Computed values

Formula, Space group, Case, Theory, Remark, Electron affinity [eV]
Ge2Si7C(11-20) surface, R3m, film thickness 3.7 Å, HSE06, doubtful, 4.50
Cd3SSe2(010) surface, Cc, film thickness 19.1 Å, WC, -, 4.75
1T-HfSe2, -, "isolated sheet, 4 monolayers", PBE0@PBE, -, 4.38
ScIn3S6, P21/m, "(010) surface, 3.8 Å film", PBEsol, -, 4.78
SbSeCl, P3m1, "isolated sheet, layer number N = 1", r2SCAN+D3(BJ), doubtful, 4.39
RhNbO4, -, "(001) film, about 13 Å thick (on the ordered crystal's own axes), with Se for the outermost O", r2SCAN, -, 5.18
K2MnCl4Br2, I4/mmm, "(101) surface, 22.6 Å film", vdW-DF-C09, -, 5.25
β-RbSiH3(100) surface, -, film thickness 13.8 Å, TASK, -, 1.18
Lu2Ge2O7(110) surface, C2/m, film thickness 5.4 Å, PBEsol, -, 3.52
Pb4SnS3Se2(010) surface, Imm2, film thickness 11.9 Å, revTPSS, -, 3.20
KBiO2(100) surface, C2/c, film thickness 12.8 Å, mTASK, -, 1.44
ordered GeS0.5Se0.25Te0.25(010) surface, P21/m, film thickness 9.8 Å, PBEsol, -, 4.12